First-principles data

Q: What does DFT (r2SCAN) give for Co2NiPdN (space group P4/mmm, tetragonal)?
A: The logarithmic volume derivative of the magnetic moment is 0.52 and the bulk modulus is 213 GPa.

Q: What does DFT (r2SCAN) give for Ni8Ga (space group I4/mmm)?
A: The logarithmic volume derivative of the magnetic moment is 1.34 and the bulk modulus is 210 GPa.

Task: estimate the DFT (r2SCAN) result for EuCuO2 (space group R-3m).
Answer: logarithmic volume derivative of the magnetic moment 0.23 and bulk modulus 104 GPa

Q: What does r²SCAN+rVV10 give for MnTe5 (space group Cmmm, orthorhombic)?
A: The logarithmic volume derivative of the magnetic moment is 0.26 and the bulk modulus is 26.6 GPa.

Task: estimate the DFT (r2SCAN) result for Fe7Ir (space group I4/mmm, tetragonal).
Answer: logarithmic volume derivative of the magnetic moment 0.49 and bulk modulus 198 GPa

Task: estimate the DFT (r2SCAN) result for GaCr2V2S8 (space group Imm2, orthorhombic).
Answer: logarithmic volume derivative of the magnetic moment 0.31 and bulk modulus 72.1 GPa

Task: estimate the DFT (r2SCAN) result for Ni4Pd5Ag (space group P4/mmm, tetragonal).
Answer: logarithmic volume derivative of the magnetic moment 0.53 and bulk modulus 176 GPa

Q: What does DFT (r2SCAN) give for La3NiSi3 (space group Imm2, orthorhombic)?
A: The logarithmic volume derivative of the magnetic moment is 2.73 and the bulk modulus is 70.5 GPa.

Task: estimate the DFT (r2SCAN) result for BaMgRhGa2 (space group P4/mmm).
Answer: logarithmic volume derivative of the magnetic moment 3.76 and bulk modulus 64.9 GPa

Q: What does DFT (r2SCAN) give for Th2Ni7 (space group R-3m)?
A: The logarithmic volume derivative of the magnetic moment is 5.12 and the bulk modulus is 156 GPa.

Q: What does DFT (r2SCAN) give for MgZrNi2 (space group Fm-3m, cubic)?
A: The logarithmic volume derivative of the magnetic moment is 7.58 and the bulk modulus is 128 GPa.

Q: What does DFT (r2SCAN) give for Sr2MnRh4Sn3 (space group P-4m2)?
A: The logarithmic volume derivative of the magnetic moment is 0.25 and the bulk modulus is 98.5 GPa.

Q: What does DFT (r2SCAN) give for BaY(BO3)2 (space group R-3, rhombohedral)?
A: The logarithmic volume derivative of the magnetic moment is 0.09 and the bulk modulus is 71.0 GPa.

Q: What does DFT (r2SCAN) give for CuCoCr4S8 (space group F-43m, cubic)?
A: The logarithmic volume derivative of the magnetic moment is 0.58 and the bulk modulus is 93.4 GPa.

Q: What does DFT (r2SCAN) give for La5Sn3 (space group I4/mcm, tetragonal)?
A: The logarithmic volume derivative of the magnetic moment is 1.28 and the bulk modulus is 43.5 GPa.

Q: What does DFT (r2SCAN) give for Zr6ZnBi (space group Pm-3)?
A: The logarithmic volume derivative of the magnetic moment is -0.19 and the bulk modulus is 99.8 GPa.